{"compound": "ZnGe2P2", "space_group": "I41/amd", "method": "r2SCAN+rVV10", "volume [Å³ per atom]": 20.4}